Calculated properties

Within rev-vdW-DF2, the reaction Rh(hfac)(CO)2* → Rh(hfac)(CO)* + CO* on Rh(211) precovered with 5.6 CH3 per nm² (1.78 nm² cell, hfac: hexafluoroacetylacetonate) is found to have a rhodium-carbon distance in the activated complex (bond being broken) of 2.94 Å, a rigid-slab imaginary frequency at the first-order saddle point, given as a positive number of 42 1/cm, a net Bader charge on the adsorbate in the activated complex of -1.00 e and a ZPE difference between transition state and initial state of 0.00 eV.